Relaxed structures from a DFT study of a Si vacancy near the interface of SiO2 on Si(111)

They can include metastable forms and reference structures, such as a clean host or a free molecule. Learned potentials proposed many of the starting structures, and made any amorphous part.

A periodic cell (H6O85Si181, charge +1, net moment 1 μB), relaxed in r2SCAN:
272
Lattice="11.5491 0 0 0 13.3358 0 -0.2515 0.7446 30.4363" pbc="T T T"
Si 11.375 0.02 0.332
Si 9.555 3.648 0.521
Si 9.83 10.542 0.495
Si 7.216 0.441 0.595
Si 5.668 10.33 0.649
O 10.18 12.181 0.624
Si 1.881 3.392 0.703
Si 0.05 6.945 0.681
Si 3.747 6.891 0.716
Si 1.968 10.265 0.654
Si 3.774 0.455 0.794
Si 5.655 3.668 0.799
Si 7.716 7.009 0.825
Si 11.361 2.294 1.317
Si 7.761 9.4 1.314
Si 1.84 12.517 1.334
Si 7.656 2.57 1.439
Si 0.017 9.21 1.416
Si 1.864 5.693 1.475
Si 9.647 5.843 1.464
Si 3.828 9.123 1.495
Si 5.734 5.914 1.553
Si 5.603 12.475 1.58
Si 3.8 2.564 1.757
Si 11.45 2.477 3.724
Si 7.642 9.209 3.716
Si 1.826 12.523 3.733
Si 7.622 2.506 3.819
Si 1.859 5.791 3.831
Si 9.596 5.828 3.817
Si 3.79 9.168 3.839
Si 11.489 9.177 3.776
Si 5.688 5.859 3.886
Si 5.672 12.526 3.916
Si 9.509 12.518 3.932
Si 3.769 2.526 4.041
Si 1.801 1.376 4.618
Si 9.545 1.408 4.608
Si 7.641 4.742 4.592
Si 11.482 4.682 4.601
Si 1.85 8.041 4.576
Si 5.735 8.096 4.604
Si 9.552 8.076 4.558
Si 3.723 11.399 4.61
Si 7.602 11.38 4.625
Si 11.467 11.4 4.564
Si 5.715 1.405 4.686
Si 3.776 4.76 4.712
Si 1.857 8.047 6.937
Si 9.557 8.062 6.938
Si 11.471 11.394 6.943
Si 1.826 1.375 6.985
Si 5.721 1.387 7.027
Si 9.55 1.393 6.978
Si 3.783 4.74 7.039
Si 7.644 4.732 6.954
Si 11.487 4.703 6.96
Si 5.726 8.077 6.966
Si 3.755 11.395 6.977
Si 7.626 11.382 6.987
Si 11.483 6.939 7.726
Si 1.83 10.263 7.74
Si 3.767 0.28 7.774
Si 7.639 0.263 7.774
Si 11.455 0.263 7.775
Si 1.851 3.603 7.769
Si 5.726 3.623 7.763
Si 9.554 3.618 7.752
Si 3.789 6.971 7.759
Si 7.637 6.953 7.758
Si 5.689 10.289 7.766
Si 9.559 10.276 7.754
Si 3.779 0.276 10.145
Si 7.637 0.256 10.126
Si 11.458 0.257 10.138
Si 1.859 3.604 10.12
Si 5.738 3.613 10.108
Si 9.56 3.615 10.102
Si -0.051 6.942 10.096
Si 7.637 6.948 10.128
Si 3.791 6.951 10.111
Si 1.834 10.254 10.099
Si 5.705 10.283 10.127
Si 9.565 10.276 10.126
Si -0.081 2.494 10.882
Si 3.805 2.526 10.884
Si 7.653 2.48 10.888
Si 1.873 5.828 10.902
Si 5.702 5.824 10.907
Si 9.575 5.842 10.882
Si -0.081 9.146 10.938
Si 3.769 9.169 10.882
Si 7.638 9.176 10.911
Si 1.842 12.468 10.884
Si 5.709 12.496 10.932
Si 9.534 12.486 10.959
Si -0.07 2.492 13.227
Si 3.825 2.547 13.233
Si 7.673 2.469 13.237
Si 9.599 5.839 13.232
Si 3.772 9.164 13.225
Si 1.839 12.448 13.233
Si 1.891 5.824 13.27
Si 5.699 5.806 13.27
Si -0.088 9.135 13.32
Si 7.649 9.173 13.277
Si 5.714 12.492 13.302
Si 9.514 12.49 13.337
Si 1.895 1.375 13.843
Si 7.676 4.704 13.932
Si 5.724 1.409 14.019
Si -0.038 4.707 14.026
Si 5.705 8.051 13.955
Si 3.775 11.366 14.039
Si 9.584 1.391 14.115
Si 1.877 8.041 14.059
Si 9.521 8.018 14.131
Si -0.11 11.372 14.072
Si 3.78 4.732 14.184
Si 7.598 11.357 14.19
Si 1.938 1.344 16.128
Si 7.709 4.663 16.246
Si 5.704 8.042 16.275
Si 5.725 1.414 16.362
Si 0.003 4.712 16.379
Si 1.897 8.042 16.417
Si 3.75 11.349 16.391
Si 11.384 11.358 16.433
Si 9.618 1.407 16.509
Si 9.49 7.945 16.528
Si 3.787 4.73 16.637
Si 7.559 11.326 16.616
Si 3.807 13.593 17.043
Si 1.777 10.28 17.117
Si 0.079 13.616 17.069
Si 1.832 3.442 17.167
Si 5.82 3.641 17.158
Si 9.632 3.68 17.232
Si 7.464 6.791 17.163
Si -0.025 6.93 17.172
Si 7.619 13.641 17.161
Si 3.864 7.046 17.319
Si 5.566 10.153 17.292
Si 9.501 10.157 17.32
H 3.751 13.651 18.524
O 1.563 2.969 18.745
O 6.939 6.466 18.72
O 0.555 13.773 18.652
O 7.426 0.524 18.785
O 6.173 3.869 18.765
O 1.66 10.326 18.751
O 9.752 3.914 18.87
O 4.146 7.431 18.925
O 5.258 9.84 18.906
O 9.56 9.93 18.968
Si 0.177 6.837 19.503
Si 1.195 1.616 19.565
Si 6.595 5.164 19.655
H 1.214 5.851 19.888
Si 4.549 8.715 19.87
O 10.257 6.295 20.031
O 0.607 8.299 20.12
O 7.956 11.645 20.068
Si 8.008 13.254 20.147
Si 9.551 4.831 20.204
Si 1.625 9.571 20.172
O 2.496 1.053 20.341
Si 8.906 10.375 20.38
O 9.522 13.752 20.36
O 7.959 4.895 20.477
O 3.153 9.19 20.54
O 0.091 1.919 20.7
O 5.348 5.363 20.681
O 5.549 8.464 21.146
O 8.008 9.233 21.084
O 1.123 10.647 21.262
Si 10.623 0.895 21.431
O 10.052 10.761 21.432
O 7.141 13.762 21.374
O 10.208 4.176 21.507
O 4.711 1.397 21.613
Si 3.112 1.451 21.773
Si -0.117 11.315 22.033
O -0.132 12.929 21.96
Si 6.72 9.145 22.062
O 2.679 2.963 22.174
Si 5.225 5.498 22.287
Si 6.015 0.879 22.393
O 9.989 1.785 22.632
O 1.435 6.885 22.582
O 6.289 10.615 22.599
O 6.676 6.064 22.711
O 3.98 6.439 22.749
Si 10.426 3.342 22.857
H 0.659 7.31 22.953
O 2.559 13.799 22.951
O 5.135 4.098 23.095
O 6.661 2.013 23.337
O 0.396 3.405 23.325
O 5.554 12.992 23.315
O 7.104 8.393 23.473
Si 1.968 3.408 23.565
Si 2.59 6.369 23.595
O -0.018 10.887 23.578
Si 6.02 11.568 23.868
Si 7.032 6.881 24.043
Si 6.018 3.243 24.138
O 9.624 4.018 24.064
O 2.43 4.843 24.069
Si 2.249 0.753 24.529
O 2.35 2.349 24.729
O 8.411 6.309 24.708
O 4.815 11.057 24.809
O 7.328 11.767 24.82
O 7.203 4.027 24.897
O 2.29 10.938 24.947
O 2.465 7.181 25.002
Si 0.72 10.589 24.967
O 0.75 13.686 24.965
Si 8.643 4.73 25.089
O 5.794 6.621 25.084
H 9.874 13.19 25.103
O 5.022 2.726 25.304
O 0.624 9.012 25.255
O 3.335 13.283 25.421
Si 3.551 11.686 25.596
Si 11.113 13.036 25.861
Si 1.524 7.945 26.064
O 0.012 11.49 26.108
Si 7.537 11.941 26.411
O 9.219 4.544 26.601
Si 5.695 6.194 26.647
O 8.955 11.265 26.799
Si 4.973 3.147 26.857
O 0.413 7.096 26.918
O 7.501 13.49 26.886
O 5.619 4.622 26.999
O 7.063 6.786 27.236
O 2.494 8.625 27.177
O 6.383 11.188 27.225
O 3.774 11.429 27.186
O 4.373 6.811 27.3
O 10.912 13.714 27.328
O 3.483 3.147 27.465
O 5.803 2.049 27.707
O 10.667 9.317 27.698
O 8.364 2.421 27.808
Si 7.215 1.333 27.935
Si 9.399 3.638 27.929
Si 10.954 7.74 28.016
Si 3.756 8.091 28.036
O 8.096 9.159 28.042
Si 9.335 10.204 27.951
Si 5.037 10.829 28
O 10.849 2.932 28.09
O 9.523 6.988 28.052
O 4.894 9.228 28.125
O 1.488 1.59 28.22
Si 8.018 7.557 28.241
Si -0.111 1.44 28.424
Si 2.665 2.574 28.717
O 9.132 4.456 29.311
O 9.498 11.037 29.324
O 7.224 0.782 29.488
O 0.046 7.612 29.49
O 3.322 7.659 29.521
O 5.138 11.424 29.497
O 3.632 1.635 29.64
O 2.026 3.823 29.554
H 1.717 10.956 29.597
H 5.292 4.376 29.75
O 7.363 7.319 29.683

A periodic cell (H6O85Si181), relaxed in r2SCAN:
272
Lattice="11.5491 0 0 0 13.3358 0 -0.2515 0.7446 30.4363" pbc="T T T"
Si 11.474 0.036 0.302
Si 9.897 10.538 0.449
O 10.334 12.15 0.524
Si 9.551 3.637 0.557
Si 1.906 3.392 0.716
Si 0.072 6.948 0.677
Si 3.768 6.897 0.734
Si 1.998 10.289 0.654
Si 5.703 10.373 0.652
Si 3.846 0.449 0.821
Si 5.698 3.665 0.822
Si 7.727 7.018 0.827
Si 7.638 0.265 0.942
Si 11.38 2.301 1.314
Si 7.793 9.419 1.285
Si 1.901 12.54 1.341
Si 0.051 9.207 1.399
Si 7.661 2.554 1.487
Si 1.878 5.697 1.477
Si 9.659 5.85 1.456
Si 3.858 9.144 1.474
Si 5.747 5.912 1.556
Si 5.676 12.523 1.579
Si 3.825 2.571 1.761
Si 9.279 12.654 3.506
Si 11.405 2.488 3.723
Si 7.621 9.263 3.697
Si 1.75 12.547 3.72
Si 7.598 2.574 3.847
Si 1.824 5.822 3.83
Si 9.573 5.864 3.811
Si 3.76 9.201 3.821
Si 11.45 9.243 3.75
Si 5.663 5.9 3.887
Si 5.6 12.536 3.91
Si 3.745 2.553 4.043
Si 11.273 11.517 4.398
Si 9.525 8.116 4.535
Si 1.768 1.404 4.604
Si 9.488 1.4 4.579
Si 11.45 4.7 4.589
Si 7.611 4.797 4.605
Si 1.81 8.087 4.554
Si 5.712 8.14 4.585
Si 3.648 11.426 4.6
Si 7.572 11.45 4.586
Si 5.69 1.426 4.679
Si 3.748 4.793 4.704
Si 11.38 11.447 6.822
Si 9.514 1.406 6.945
Si 11.454 4.725 6.947
Si 1.821 8.079 6.915
Si 5.697 8.108 6.949
Si 9.526 8.094 6.918
Si 7.591 11.416 6.947
Si 1.789 1.396 6.97
Si 5.686 1.41 7.017
Si 3.752 4.768 7.03
Si 7.614 4.768 6.958
Si 3.704 11.416 6.961
Si 11.413 0.28 7.748
Si 9.521 3.63 7.73
Si 3.756 7.002 7.742
Si 11.45 6.964 7.708
Si 1.748 10.309 7.677
Si 5.654 10.322 7.739
Si 9.518 10.311 7.727
Si 3.731 0.301 7.761
Si 7.605 0.286 7.763
Si 1.819 3.624 7.755
Si 5.695 3.648 7.753
Si 7.608 6.987 7.751
Si 3.745 0.29 10.131
Si 7.605 0.272 10.114
Si 11.425 0.267 10.115
Si 1.828 3.619 10.107
Si 5.708 3.63 10.098
Si 9.53 3.627 10.082
Si -0.082 6.957 10.081
Si 3.76 6.969 10.095
Si 7.608 6.968 10.119
Si 1.78 10.277 10.053
Si 5.672 10.3 10.102
Si 9.532 10.295 10.103
Si 3.775 2.54 10.873
Si 7.624 2.495 10.878
Si 11.438 2.504 10.864
Si 1.843 5.843 10.89
Si 5.672 5.842 10.899
Si 9.545 5.853 10.87
Si 3.726 9.192 10.852
Si 7.605 9.195 10.898
Si 11.432 9.16 10.924
Si 1.807 12.48 10.867
Si 5.677 12.509 10.918
Si 9.503 12.501 10.947
Si -0.097 2.495 13.211
Si 7.648 2.478 13.229
Si 3.799 2.554 13.222
Si 9.571 5.843 13.224
Si 3.741 9.17 13.204
Si 1.812 12.45 13.217
Si 1.866 5.829 13.261
Si 5.674 5.811 13.265
Si 11.432 9.137 13.311
Si 7.621 9.176 13.266
Si 5.687 12.496 13.288
Si 9.488 12.494 13.325
Si 1.869 1.378 13.829
Si 7.651 4.71 13.938
Si 5.699 1.413 14.007
Si -0.063 4.709 14.016
Si 5.676 8.056 13.954
Si 3.749 11.368 14.027
Si 9.559 1.395 14.107
Si 1.852 8.046 14.054
Si 9.491 8.02 14.133
Si 11.412 11.374 14.061
Si 3.756 4.736 14.181
Si 7.572 11.358 14.176
Si 1.917 1.338 16.113
Si 5.705 1.404 16.349
Si 7.692 4.653 16.258
Si 5.682 8.028 16.282
Si -0.017 4.703 16.37
Si 1.878 8.035 16.417
Si 3.73 11.339 16.381
Si 11.362 11.347 16.422
Si 9.6 1.398 16.504
Si 9.458 7.933 16.54
Si 3.77 4.722 16.641
Si 7.538 11.312 16.6
Si 3.786 13.585 17.029
Si 1.758 10.274 17.11
Si 0.062 13.604 17.057
Si 7.599 13.623 17.143
Si 1.813 3.432 17.161
Si 5.803 3.623 17.162
Si 9.621 3.667 17.239
Si 7.43 6.768 17.2
Si -0.047 6.92 17.167
Si 3.844 7.037 17.333
Si 5.545 10.142 17.291
Si 9.48 10.151 17.321
H 3.729 13.647 18.509
O 0.555 13.751 18.636
O 1.539 2.955 18.739
O 1.649 10.329 18.745
O 7.401 0.48 18.769
O 6.16 3.824 18.773
O 6.897 6.42 18.756
O 9.766 3.892 18.88
O 4.139 7.418 18.943
O 5.244 9.831 18.909
O 9.545 9.947 18.973
Si 0.159 6.833 19.497
Si 1.179 1.597 19.554
Si 6.582 5.102 19.688
H 1.202 5.857 19.897
Si 4.538 8.711 19.882
O 10.244 6.28 20.032
O 0.584 8.302 20.1
O 7.908 11.614 20.106
Si 7.994 13.223 20.132
Si 9.561 4.807 20.216
Si 1.608 9.569 20.163
O 2.485 1.043 20.33
O 9.528 13.679 20.305
Si 8.886 10.357 20.393
O 7.966 4.845 20.483
O 3.136 9.19 20.536
O 0.062 1.886 20.679
O 5.35 5.234 20.749
O 8.01 9.186 21.078
O 5.533 8.475 21.166
O 1.098 10.644 21.25
Si 10.588 0.862 21.401
O 7.167 13.803 21.354
O 10.24 4.178 21.527
O 10.029 10.744 21.451
O 4.725 1.412 21.571
Si 3.126 1.461 21.745
Si -0.135 11.302 22.043
O -0.161 12.917 21.976
O 2.698 2.983 22.123
Si 6.737 9.105 22.082
Si 6.011 0.865 22.364
Si 5.226 5.388 22.359
O 9.888 1.762 22.558
O 1.515 7.081 22.566
O 6.688 5.955 22.741
O 6.387 10.576 22.667
Si 10.421 3.279 22.847
O 3.994 6.365 22.78
O 2.591 13.821 22.94
H 0.769 7.545 22.951
O 5.527 12.936 23.212
O 0.396 3.155 23.293
O 5.101 4.035 23.254
O 6.64 1.954 23.366
Si 1.957 3.378 23.515
O 7.117 8.303 23.46
Si 2.578 6.392 23.577
O -0.006 10.864 23.582
Si 6.05 11.581 23.881
O 2.227 4.876 23.959
O 9.707 3.986 24.092
Si 7.055 6.8 24.054
Si 6.051 3.162 24.238
Si 2.32 0.779 24.528
O 2.465 2.382 24.693
O 8.449 6.255 24.708
O 4.84 11.046 24.799
O 7.277 3.964 24.894
O 2.316 10.966 24.927
O 7.307 11.915 24.862
O 2.491 7.14 25.021
Si 0.752 10.595 24.97
O 0.824 13.724 24.984
Si 8.7 4.684 25.11
O 5.824 6.542 25.101
H 9.94 13.228 25.099
O 0.686 9.015 25.258
O 3.403 13.289 25.405
O 5.19 2.601 25.485
Si 3.586 11.687 25.592
Si 11.175 13.071 25.865
Si 1.555 7.924 26.075
O 0.05 11.513 26.1
Si 7.536 11.949 26.467
O 9.247 4.514 26.629
Si 5.754 6.161 26.68
O 8.963 11.237 26.757
O 0.429 7.082 26.91
Si 5.136 3.099 27.023
O 5.759 4.595 27.066
O 7.495 13.427 27.115
O 7.109 6.82 27.215
O 2.533 8.584 27.186
O 6.389 11.097 27.186
O 3.795 11.411 27.178
O 4.423 6.774 27.324
O 10.972 13.747 27.327
O 3.616 3.162 27.542
O 10.689 9.299 27.646
O 8.481 2.348 27.841
Si 9.367 10.194 27.921
O 5.938 2.06 27.974
Si 9.447 3.618 27.968
Si 10.977 7.733 28.013
Si 5.052 10.806 28.009
O 1.563 1.63 28.145
O 10.929 2.976 28.107
O 9.55 6.977 28.076
Si 3.786 8.049 28.061
O 8.131 9.155 28.06
Si 7.341 1.286 28.189
O 4.894 9.21 28.169
Si 8.048 7.556 28.259
Si -0.028 1.478 28.414
Si 2.723 2.58 28.74
O 9.136 4.436 29.337
O 9.552 11.032 29.278
O 0.077 7.632 29.482
O 3.334 7.61 29.534
O 5.177 11.444 29.484
O 2.051 3.818 29.565
H 1.734 10.991 29.595
O 7.532 0.771 29.732
O 3.644 1.612 29.662
O 7.362 7.312 29.683
H 5.308 4.397 29.775

A periodic cell (H6O85Si181, charge +2, net moment 2 μB), relaxed in r2SCAN:
272
Lattice="11.5491 0 0 0 13.3358 0 -0.2515 0.7446 30.4363" pbc="T T T"
Si 9.543 3.649 0.548
Si 9.451 10.042 0.507
Si 7.351 0.277 0.578
Si 1.936 3.422 0.699
Si 0.014 6.904 0.662
Si 3.73 6.929 0.715
Si 1.837 10.281 0.681
Si 5.538 10.314 0.693
Si 3.717 0.401 0.822
Si 5.665 3.561 0.759
Si 7.641 6.911 0.781
Si 11.234 0.18 1.07
Si 7.678 2.478 1.399
Si 7.499 9.181 1.437
Si 11.466 9.164 1.409
Si 11.431 2.504 1.463
Si 1.876 5.711 1.455
Si 5.69 5.814 1.476
Si 9.606 5.835 1.46
Si 3.71 9.14 1.54
Si 1.803 12.489 1.494
Si 5.597 12.479 1.565
Si 3.816 2.521 1.753
Si 9.8 12.657 3.422
Si 7.698 2.506 3.782
Si -0.02 2.589 3.828
Si 1.909 5.833 3.817
Si 5.742 5.873 3.829
Si 9.621 5.857 3.814
Si 7.656 9.24 3.785
Si 11.494 9.209 3.774
Si 1.949 12.528 3.841
Si 3.807 9.199 3.873
Si 5.78 12.548 3.884
Si 3.834 2.552 4.037
Si 7.829 11.508 4.421
Si 9.636 1.404 4.549
Si -0.023 11.451 4.535
Si 1.875 1.416 4.649
Si 7.681 4.746 4.566
Si -0.013 4.779 4.643
Si 1.867 8.075 4.576
Si 5.751 8.104 4.613
Si 9.576 8.096 4.571
Si 5.787 1.425 4.663
Si 3.832 4.794 4.689
Si 3.856 11.42 4.654
Si 7.749 11.447 6.842
Si 9.611 1.399 6.925
Si 7.684 4.748 6.93
Si 1.885 8.074 6.936
Si 9.592 8.088 6.944
Si -0.035 11.425 6.911
Si 1.886 1.406 7.003
Si 5.779 1.409 7.006
Si -0.018 4.756 6.986
Si 3.832 4.77 7.02
Si 5.758 8.091 6.965
Si 3.836 11.418 6.998
Si 7.705 0.287 7.743
Si 5.771 3.645 7.747
Si 9.601 3.628 7.715
Si 7.675 6.968 7.748
Si 1.883 10.298 7.715
Si 5.808 10.333 7.697
Si 9.611 10.313 7.732
Si -0.04 0.286 7.764
Si 3.832 0.309 7.778
Si 1.902 3.64 7.768
Si -0.03 6.982 7.752
Si 3.821 6.997 7.757
Si -0.048 0.278 10.125
Si 3.827 0.301 10.142
Si 7.686 0.276 10.098
Si 1.902 3.634 10.115
Si 5.777 3.635 10.092
Si 9.6 3.629 10.071
Si -0.015 6.972 10.109
Si 3.826 6.975 10.103
Si 7.673 6.965 10.117
Si 1.876 10.282 10.076
Si 5.782 10.315 10.073
Si 9.606 10.305 10.105
Si 3.832 9.208 10.842
Si -0.037 2.518 10.87
Si 7.697 2.5 10.87
Si 3.85 2.552 10.883
Si 5.74 5.846 10.9
Si 1.914 5.856 10.906
Si 9.614 5.856 10.872
Si -0.036 9.181 10.933
Si 7.69 9.197 10.9
Si 1.888 12.493 10.877
Si 5.764 12.519 10.917
Si 9.58 12.511 10.952
Si -0.038 2.512 13.214
Si 7.704 2.486 13.22
Si 3.857 2.57 13.229
Si 9.628 5.853 13.221
Si 3.813 9.191 13.192
Si 1.871 12.466 13.226
Si 1.923 5.843 13.267
Si 5.726 5.824 13.261
Si -0.056 9.158 13.311
Si 7.686 9.191 13.264
Si 5.752 12.511 13.285
Si 9.545 12.509 13.327
Si 1.932 1.396 13.845
Si 7.709 4.723 13.93
Si 5.743 8.074 13.948
Si 5.763 1.43 14.02
Si -0.002 4.727 14.026
Si 1.922 8.069 14.046
Si 3.818 11.388 14.031
Si 9.621 1.413 14.111
Si 9.56 8.035 14.129
Si -0.075 11.394 14.081
Si 3.816 4.754 14.192
Si 7.636 11.376 14.186
Si 1.959 1.356 16.128
Si 7.724 4.676 16.241
Si 5.722 8.058 16.266
Si 5.746 1.432 16.362
Si 0.024 4.73 16.375
Si 1.917 8.059 16.402
Si 3.775 11.366 16.38
Si 11.393 11.367 16.44
Si 9.636 1.426 16.5
Si 9.512 7.953 16.525
Si 3.801 4.745 16.641
Si 7.577 11.342 16.606
Si 1.808 10.299 17.116
Si 0.106 13.629 17.076
Si 3.836 13.609 17.053
Si 1.852 3.453 17.184
Si 5.847 3.662 17.174
Si 9.658 3.703 17.237
Si 7.486 6.808 17.172
Si 0.008 6.948 17.182
Si 7.647 13.657 17.167
Si 3.892 7.069 17.327
Si 5.594 10.167 17.303
Si 9.512 10.163 17.337
H 3.779 13.662 18.534
O 6.946 6.489 18.719
O 1.699 10.337 18.743
O 0.57 13.786 18.654
O 7.45 0.53 18.784
O 1.569 2.978 18.752
O 6.194 3.897 18.776
O 9.758 3.943 18.867
O 4.168 7.451 18.928
O 5.285 9.851 18.91
O 9.527 9.919 18.976
Si 0.212 6.855 19.519
Si 1.202 1.626 19.581
Si 6.609 5.194 19.674
H 1.254 5.872 19.894
Si 4.573 8.732 19.885
O 10.291 6.31 20.034
O 0.634 8.322 20.12
O 7.952 11.654 20.081
Si 9.569 4.855 20.21
Si 1.652 9.595 20.174
Si 8.001 13.263 20.165
O 2.503 1.062 20.349
Si 8.898 10.382 20.4
O 9.51 13.765 20.391
O 7.98 4.942 20.484
O 3.177 9.211 20.544
O 0.087 1.925 20.702
O 5.369 5.386 20.702
O 8.015 9.251 21.138
O 5.566 8.475 21.158
O 1.146 10.686 21.24
Si 10.625 0.906 21.45
O 10.075 10.775 21.407
O 7.095 13.779 21.357
O 10.214 4.173 21.498
O 4.684 1.435 21.667
Si 3.083 1.457 21.803
Si -0.101 11.326 22.027
O -0.128 12.94 21.971
Si 6.716 9.156 22.106
O 2.59 2.953 22.195
Si 5.217 5.495 22.312
Si 6.003 0.9 22.413
O 1.413 6.848 22.612
O 6.276 10.626 22.629
O 10.005 1.797 22.653
O 6.65 6.061 22.782
O 3.966 6.435 22.754
Si 10.38 3.368 22.875
H 0.642 7.271 22.999
O 2.527 13.783 22.958
O 5.11 4.087 23.099
O 6.678 2.035 23.339
O 5.554 13.01 23.335
O 0.329 3.514 23.396
O 7.066 8.397 23.518
Si 1.906 3.414 23.595
Si 2.587 6.348 23.614
O -0.004 10.858 23.556
Si 6.007 11.585 23.898
O 9.471 4.018 24.014
O 2.454 4.821 24.098
Si 6.984 6.892 24.114
Si 5.971 3.222 24.159
Si 2.185 0.731 24.53
O 2.244 2.326 24.739
O 8.355 6.309 24.782
O 4.801 11.08 24.839
O 7.311 11.775 24.852
O 7.102 4.028 24.989
O 2.483 7.162 25.017
Si 0.713 10.552 24.955
O 2.279 10.917 24.959
H 9.826 13.101 25.044
O 0.691 13.634 24.951
Si 8.566 4.716 25.117
O 4.925 2.618 25.239
O 5.764 6.649 25.179
O 0.621 8.972 25.226
O 3.278 13.284 25.433
Si 3.521 11.692 25.613
Si 11.05 12.967 25.83
Si 1.529 7.931 26.063
O -0.028 11.43 26.086
Si 7.531 12.013 26.433
O 9.218 4.505 26.589
Si 5.596 6.073 26.695
Si 4.764 2.996 26.801
O 8.929 11.302 26.844
O 7.553 13.585 26.827
O 5.287 4.516 26.94
O 0.428 7.076 26.92
O 2.495 8.645 27.155
O 3.746 11.456 27.204
O 6.375 11.332 27.31
O 10.82 13.642 27.286
O 3.268 2.882 27.4
O 7.016 6.389 27.391
O 4.355 6.8 27.392
O 8.012 8.943 27.48
O 5.645 1.936 27.649
O 10.595 9.263 27.655
Si 9.178 10.036 27.804
Si 7.111 1.351 27.917
O 8.122 2.577 27.904
Si 9.314 3.643 27.953
O 9.515 6.906 28.01
Si 10.925 7.698 27.989
Si 3.762 8.14 28.024
O 4.929 9.25 28.019
Si 5.019 10.86 28.005
O 10.7 2.824 28.075
Si 7.987 7.44 28.097
Si 11.229 1.338 28.439
O 1.283 1.453 28.497
Si 2.526 2.446 28.758
O 9.191 4.493 29.337
O 9.088 10.579 29.336
O 7.14 14.048 29.424
O 0.001 7.601 29.475
O 3.308 7.818 29.531
O 5.052 11.365 29.535
O 2.003 3.783 29.551
O 7.437 7.586 29.595
H 1.657 11.038 29.628
O 3.547 1.554 29.665
H 5.288 4.267 29.711
O 10.627 0.795 29.878
